At the PW6B95-D3(BJ)//ωB97X-D3(BJ) level, the gas-phase reaction Ga(CH₃)(NH₂)₂ + NH₃ → Ga(NH₂)₃ + CH₄ (remark: the same calculation in ωB97M-V missed its lab check on activation energies) shows an activation enthalpy at 298 K relative to the separated reactants on the singlet surface of 109.4 kJ/mol.
According to r2SCAN+rVV10, a free-standing HfO₂ slab (parent phase: polar orthorhombic Pca21, orientation: (010), cation layers: 6) (polar axis c, 2×1 cell, bare, doped with 2 N for O and 1 O vacancy per 53 Å² cell, dopants in the outermost cation layer at the face with the higher vacuum level before doping) (remark: not checked against measurements) has an average change in bond vectors upon doping, cation layer 1 counted from the side whose vacuum level is higher before doping of 0.41 Å, an average change in bond vectors upon doping, cation layer 2 counted from the side whose vacuum level is higher before doping of 0.50 Å, an average change in bond vectors upon doping, cation layer 3 counted from the side whose vacuum level is higher before doping of 0.16 Å, an average change in bond vectors upon doping, cation layer 4 counted from the side whose vacuum level is higher before doping of 0.04 Å, an average change in bond vectors upon doping, cation layer 5 counted from the side whose vacuum level is higher before doping of 0.02 Å and an average change in bond vectors upon doping, cation layer 6 counted from the side whose vacuum level is higher before doping of 0.01 Å.